Computed values

At the transition-state theory on ωB97M(2)//PBE0-D3(BJ) level, the gas-phase reaction TaCl4(NMe2) → TaHCl4 + MeN=CH2 (remark: not checked against measurements; the saddle lies below the separated products) shows a log10 of the first-order rate coefficient at the high-pressure limit, in s⁻¹, at 400 °C of -1.1.